Computed values

Nb in Im-3m, Au on Nb's site next to a vacancy of Nb, in the lowest form on its migration path / PBEsol (remark: this method missed its lab check) / lowest eigenvalue of the elastic dipole tensor (positive for lattice expansion): -11.1 eV / P2, elastic dipole tensor eigenvalue with P1 ≤ P2 ≤ P3 (positive for expansion): -11.1 eV / largest principal value of the elastic dipole tensor (positive for lattice expansion): -8.6 eV